| crystal | case | functional | remark | quadrupole coupling C_Q of ⁶⁷Zn [MHz] | field-gradient asymmetry η |
|---|---|---|---|---|---|
| low-density amorphous InGaZnO4 (4.75 g/cm³) | Zn atom (with a share of the trapped electrons; neighbours O at 1.96 and 1.97 Å; nearest metal Ga at 2.40 Å; 4.02 Å from the defect) at an O vacancy holding one H (charge -1; as H on metal; the missing O was bonded to 1 Ga and 3 Zn; nearest metals Ga at 1.7 Å, Zn at 1.8 Å, Zn at 2.1 Å, Ga at 3.7 Å and In at 3.7 Å) | r²SCAN | such values missed their lab check; a learned potential made the glass; it may ionize in a larger cell; metals trap two of the electrons, and in HSE06 such forms are almost never as stable as charge +1 | 34.1 | 0.60 |